{"formula": "Rb₂LiCuO₂", "sg": "I4/mmm", "xc": "r2SCAN", "volume per atom [Å3/atom]": 20.7}
{"formula": "MnPtSi", "sg": "Pnma", "case": "no spin", "xc": "r2SCAN", "theoretical density [g/cm^3]": 12.24, "E_coh per atom [eV atom⁻¹]": 4.74, "density of states at the Fermi level [per eV per atom]": 0.81}